DFT results

formula  symmetry  system  method  remark  result
rutile GeO2  P42/mnm  As on Ge's site next to a vacancy of O, in its lowest form at each charge  DD-r2SCAN  the pair may not be bound; not checked against measurements  lowest principal value of the elastic dipole (positive if it expands the crystal) (charge +3, Fermi level at the valence band top) 2.3 eV; middle principal value of the elastic dipole (positive if it expands the crystal) (charge +3, Fermi level at the valence band top) 6.8 eV; highest principal value of the elastic dipole (positive if it expands the crystal) (charge +3, Fermi level at the valence band top) 13.1 eV
α-quartz SiO₂  -  rhenium-on-silicon substitution, most stable geometry for each charge state  HSE06  the supercell may bias an open shell's anisotropy; not checked against measurements  lowest principal value of the elastic dipole (positive if it expands the crystal) (charge 0) -1.5 eV; middle principal value of the elastic dipole (positive if it expands the crystal) (charge 0) 3.5 eV; highest principal value of the elastic dipole (positive if it expands the crystal) (charge 0) 6.8 eV
body-centered cubic Nb  -  cobalt at a substitutional site adjacent to the vacancy, lowest-energy structure on the migration pathway  PBEsol  this method missed its lab check  lowest principal value of the elastic dipole (positive if it expands the crystal) -19.0 eV; middle principal value of the elastic dipole (positive if it expands the crystal) -19.0 eV; highest principal value of the elastic dipole (positive if it expands the crystal) -17.0 eV
wurtzite AlN  P6₃mc  chromium-on-aluminum substitution, most stable geometry for each charge state  HSE06  not checked against measurements  lowest principal value of the elastic dipole (positive if it expands the crystal) (charge -1, Fermi level at the valence band top) -0.4 eV; middle principal value of the elastic dipole (positive if it expands the crystal) (charge -1, Fermi level at the valence band top) 12.9 eV; highest principal value of the elastic dipole (positive if it expands the crystal) (charge -1, Fermi level at the valence band top) 12.9 eV